{"compound": "PtAg(010) surface", "space_group": "Pmmn", "system": "t_film = 7.1 Å", "method": "HSE06", "calculated bandgap energy [eV]": 0.00}
{"compound": "FrInO₂(110) surface", "space_group": "I4̄2d", "system": "t_film = 11.2 Å", "method": "MS-PBEl", "calculated bandgap energy [eV]": 1.78}